PBE gives GaVCSn in No. 156 a formation energy of 0.49 eV per atom.

LDA predicts that BaSrZr₂O₆ in No. 123 (remark: doubtful: it includes the strain energy of another functional's geometry) has a formation energy of -3.68 eV per atom.

MACE-MPA-0 (machine-learned potential) gives Sc₂GaN₃ in No. 71 a formation energy of -1.28 eV per atom.

PBE gives Hf2CoIr3Si4 in C222 a formation energy of -0.82 eV per atom.

PET-OMat-S+D3(BJ) (machine-learned potential) predicts that In₃AlSb₂P₂ in No. 38 has a formation energy of -0.10 eV per atom.

LAK predicts that MnFePtPd5 in Pmmm (remark: doubtful: it includes the strain energy of another functional's geometry) has a formation energy of -0.27 eV per atom.

PBE gives Ge₃C in No. 186 a formation energy of 0.56 eV per atom.

LDA gives K₅TeCl₃ in No. 189 a formation energy of -1.51 eV per atom.

PBE predicts that CoNi₃GeSi₃ in No. 6 (remark: doubtful: it includes the strain energy of another functional's geometry) has a formation energy of -0.44 eV per atom.

LDA gives Sc₂InGa₃N₆ in No. 8 (remark: doubtful: it includes the strain energy of another functional's geometry) a formation energy of -0.85 eV per atom.

SCAN predicts that ZrN in P63/mmc (started as P-3m1) (remark: doubtful: it includes the strain energy of another functional's geometry) has a formation energy of -1.96 eV per atom. In experiments on ZrN (Fm-3m), the formation enthalpy is -87 kcal/mol (298 K).

revPBE gives IrPdGe₂ in No. 4 (remark: doubtful: it includes the strain energy of another functional's geometry) a formation energy of -0.22 eV per atom.

PBEsol gives La₂Ti₂O₅Se in No. 123 a formation energy of -2.90 eV per atom.

PBEsol+D3(BJ) predicts that Bi₅AsSe₄Te₅ in No. 156 (remark: doubtful: it includes the strain energy of another functional's geometry) has a formation energy of -0.19 eV per atom.

PBEsol gives CoPdNi₂ in No. 25 a formation energy of 0.08 eV per atom.

PBE predicts that HgV₂P₄O₁₄ in No. 2 has a formation energy of -2.08 eV per atom.

PBEsol gives cubic zirconia a formation energy of -3.49 eV per atom. When ZrO2 (α, P21/c) is measured, the formation enthalpy is -1097.5 kJ/mol (298 K).

LDA gives palladium monosilicide (PdSi) in No. 59 a formation energy of -0.51 eV per atom. Experimentally, PdSi (Pnma) has a formation enthalpy of -57.8 kJ/mol, or -0.3 eV/atom.

PBE+D3(BJ) predicts that Ga₂SeTe₂ in No. 12 has a formation energy of -0.20 eV per atom.

PBEsol predicts that CuV₂Se₄ in No. 227 has a formation energy of -0.56 eV per atom.

PET-OMat-S (machine-learned potential) gives TiNbGeSi₃ in No. 21 a formation energy of -0.49 eV per atom.

PBE gives Y₃LuO₆ in No. 8 a formation energy of -3.56 eV per atom.

PBE predicts that RuCo3Si8 in C2/m has a formation energy of -0.41 eV per atom.

PBEsol predicts that SnAl₂GeO₆ in No. 146 has a formation energy of -2.16 eV per atom.